Simulation summary

transition-state theory on RPBE//r2SCAN+rVV10 gives the reaction O-ZnEt* + H2O → O-Zn(OH)* + C2H6 (co-reactant's ligand exchange; following O-H* + ZnEt2 → O-ZnEt* + C2H6; the grafted Zn is bonded to one O and one OH of the surface) on hydroxylated rutile-SnO$_2$(110) carrying 4.7 terminal OH nm⁻² and 4.7 bridging OH nm⁻² (1.29 nm² supercell) (remark: r2SCAN+rVV10 missed its lab check on barriers; a lower path may exist; sensitive to the slab's thickness) a log10 r (r in s⁻¹ per free site), from the gas phase at 1 Torr and 100 °C of -9.5, a log10 r (r in s⁻¹ per free site), from the gas phase at 1 Torr and 200 °C of -7.3, a log10 r (r in s⁻¹ per free site), from the gas phase at 1 Torr and 300 °C of -5.8, a log10 r (r in s⁻¹ per free site), from the gas phase at 1 Torr and 400 °C of -4.8, a log10 of the rate constant in s⁻¹ from the adsorbed state at 100 °C of -1.1 and a log10 of the rate constant in s⁻¹ from the adsorbed state at 200 °C of 1.8. r2SCAN meta-GGA predicts that bulk BAs (F-43m) in which 1.56% of the boron sites are occupied by silicon (impurity density 5.7×10²⁰ cm⁻³) (regularly spaced neutral dopants, constrained to the pristine r2SCAN cell, no SO coupling) (remark: not checked against measurements) has a height of the Fermi level above the conduction band bottom in the undoped crystal with the same free-electron density and a uniform neutralising background of 0.199 eV. DD-PBE0 on HSE06 geometries predicts that the Vac$_\text{O}$–Ti$_\text{Zr}$ complex in m-zirconium(IV) oxide (charge 0, spin 1, on the O site with 3 Zr at a mean 2.09 Å, about C1 symmetry, nucleus: O with 2 Zr at 2.03 to 2.09 Å and 1 Ti at 2.04 Å, 2.04 Å from the atom with the most spin) has a ¹⁷O isotropic hyperfine coupling constant of 2.50 MHz, a ¹⁷O anisotropic hfi parameter (A∥ − a)/2 of -1.52 MHz, an oxygen-17 quadrupole coupling constant (QCC) of 1.11 MHz and a net unpaired spin inside the atomic Voronoi polyhedron of 0.031 electrons. r2SCAN on HSE06 geometries gives Ni on Si's site in Si2N2O (space group Cmc21) (charge 0, spin 2, about C1 symmetry, nucleus: N with 2 Si at 1.75 to 1.76 Å and 1 Ni at 1.90 Å, 1.9 Å from the atom with the most spin) a quadrupolar coupling constant C$_Q$ for nitrogen-14 of 2.63 MHz and a net unpaired spin inside the atomic Voronoi polyhedron of 0.744 electrons. rev-vdW-DF2 on r2SCAN+rVV10 geometries gives the reaction Si-CH3 + HBr → Si-Br + CH4 of one molecule with one Si-CH3 bond in porous organosilica glass (SiCOH) with Me/Si = 2/3 (simulation cell: Si$_{27}$C$_{18}$O$_{45}$H$_{54}$) (for one 1.84 Å Si–C bond selected for low product energy, attacked Si coordinated by 3 O and 1 C, leaving C by 3 H and 1 Si, at 110°, 111° and 111° to the breaking bond) (remark: the same calculation in r2SCAN+rVV10 missed its lab check on reaction energies; the glass is a bond-switching model) a reaction energy (relative to the gas-phase molecule and pristine glass, by-product in the gas phase, negative if exothermic) of -0.99 eV. r2SCAN meta-GGA predicts that the H$_\text{i}$–Ti$_\text{Si}$ complex in beta-trisilicon tetranitride (charge-state-specific ground-state geometry) (remark: not checked against measurements) has a V$_{rel}$ (q = 0) of 10.3 Å³. HSE06 hybrid DFT predicts that the C$_\text{N}$–C$_\text{B}$ complex in hexagonal boron nitride (at the measured lattice, charge +1, spin 1/2, about C2v symmetry, nucleus: B with 3 N at 1.43 to 1.48 Å, 3.78 Å from the atom with the most spin, mean of 2 alike) has a C$_Q$(¹¹B) of 3.61 MHz, a η$_Q$ of 0.32, a net unpaired spin inside the atomic Voronoi polyhedron of -0.003 electrons, a s-orbital spin population in the atom's PAW sphere of -0.001 electrons and a p-orbital spin population in the atom's PAW sphere of -0.004 electrons. RPBE//r2SCAN+rVV10 predicts that the reaction HI(g) → I(surface) + 1/2 H2(g) on initially unpassivated iridium (100) surface with iodine adsorbed to an areal density of 13.6 atoms/nm² (1.18 nm² supercell) (remark: r2SCAN+rVV10 missed its lab check; a rebuilt layer, which a real surface needn't reach) has an average ΔE of reaction over the coverage range from zero to the present coverage of -0.45 eV. HSE06 hybrid DFT predicts that the molecular O$_2$ interstitial defect in amorphous InZnO (In/Zn = 1/3) (at a site beside a void where it rests at charge 0 as a triplet O2 molecule, with O bonded to Zn at 2.45 Å, In at 2.46 Å, and O bonded to Zn at 2.34 Å) (remark: a learned potential made the glass; not checked against measurements, and a related check on crystals missed; one site in one model) has an E$_{CBM}$ - E(−/2−) of 0.30 eV. DFT (PBEsol) gives Zr substituting for Al at the (101)[010] symmetric tilt grain boundary in θ-CuAl2 (one solute atom per 0.92 nm²) (remark: not checked against measurements; a lower structure of the clean boundary exists) a Rice-Wang change in work of separation per solute atom, solute at its most stable site on either fracture surface (negative if embrittling) of 0.21 eV. r2SCAN+rVV10//rev-vdW-DF2 predicts that the reaction Si$_2$H$_6$* + F* → SiH$_3$SiH$_2$* + HF* on Si-terminated tetragonal MoSi$_2$(112) precovered with 14.5 F per nm² (supercell area of 1.24 nm²) (remark: not checked against measurements; the surface itself rearranges; the layer rearranges into a lower form than its reference; an adsorbed state may be short-lived; the layer rearranges into a higher form than its reference, and a lower one may exist; the layer has a lower arrangement that the search missed; may include a further rebuilding of the surface) has a reaction energy with each species adsorbed separately of 1.55 eV. r2SCAN meta-GGA predicts that H at O's lattice site in an m-HfO$_2$(010) stack between TiN(001) electrodes, excess O 7.5 nm⁻² (N = 9.4×10¹³ cm⁻², m-HfO$_2$ site coordinated to 3 Hf, 10.0 Å from the electrode's outermost plane at interface 1) (remark: one site in one model) has a stable charge state for E$_F$ at the electrode Fermi level of 1 e, a number of electrons transferred from the defect to the electrode (Bader) of 0.34, a net atomic charge of H from Bader analysis of -0.64 e and a d(H–Hf), shortest bond of the H atom of 2.110 angstrom. PBEsol ΔSCF on r2SCAN+rVV10 geometries predicts that an N atom (in C11H24HfN3; bonded to 2 C and Hf; one of 2 alike) of reacted HfCp(NMe2)3 (turned into C11H24HfN3 (with H from the slab, on O)) on non-crystalline SiO$_2$ carrying 4.1 OH per nm² of surface (surface concentration Γ = 0.69 nm⁻²) (remark: not checked against measurements; one small patch, and a learned potential made the glass; the surface is metastable, as it has a lower form; other products may be lower) has a core-level N 1s binding-energy shift relative to N bonded to 2 C and Hf in gaseous HfCp(NMe2)3, a mean over 3 such atoms of -0.10 eV. HSE06 hybrid DFT gives the Zn$_\text{Ga}$–Li$_\text{Ga}$ complex in alpha-gallium mononitride (-1 charge state, spin-1, near-Cs symmetry) a sum of Ga atomic spin populations of -0.03 electrons, a sum of Li atomic spin populations of 0.07 electrons, a sum of N atomic spin populations of 1.95 electrons and a sum of Zn atomic spin populations of 0.02 electrons. r2SCAN-D4//ωB97X-D3(BJ) gives the gas-phase ligand exchange ScBr3 + SiH(CH3)3 → ScHBr2 + SiBr(CH3)3 (remark: not checked against measurements) a heat of reaction ΔH at 298 K of 118.5 kJ mol⁻¹. HSE06 on r2SCAN+rVV10 geometries gives an isolated (0001)-oriented La$_2$O$_3$ film with 4 cation layers, taken from the hexagonal P-3m1 structure (p(2×2), 3 NH on O sites on each face per 53 Å² cell, hkl on a = 3.9, b = 3.9, c = 6.1 Å) (remark: not checked against measurements; sensitive to the arrangement of H) a size of the vacuum-level shift from one face to the other of 0.00 eV and a change in ionization potential relative to the bare film (from the bulk VBM, averaged over both surfaces) of -0.18 eV.